DFT results

r2SCAN on HSE06 geometries gives vanadium (V, which isn't a vacancy) on In's site in bixbyite In2O3 [Ia-3] (charge +1, spin 1/2, on the In site with 6 O at a mean 2.19 Å, about C2 symmetry, nucleus: In with 6 O at 2.15 to 2.35 Å, 3.37 Å from the atom with the most spin, mean of 2 alike) a C_Q(¹¹⁵In) of 202 MHz and a Voronoi spin population of the atom of 0.002 electrons.